Calculated properties

formula  symmetry  functional  remark  formation energy [eV atom⁻¹]
Mo2SSe2Te  P-6m2  HSE06+D3(BJ)  -  -0.69
Zn3CdHg2S6  P1  DFT-HSE06  -  -0.69
orthorhombic Bi2SiO5  #36  LAK  doubtful: it includes the strain energy of another functional's geometry  -2.06
VTe2H  R3m  r²SCAN+D3(BJ)  -  -0.30
La4Y4Sc  I4/mmm  MACE-MPA-0 (machine-learned potential)  -  0.04
tetragonal MoPt4  #87  r²SCAN+SOC  doubtful: it includes the strain energy of another functional's geometry  -0.26
Pt3AuSb8  R-3  DFT-HSE06  doubtful: it includes the strain energy of another functional's geometry  -0.47
orthorhombic ordered In0.5Ga0.5Sb  #26  SCAN+rVV10  doubtful: it includes the strain energy of another functional's geometry  -0.11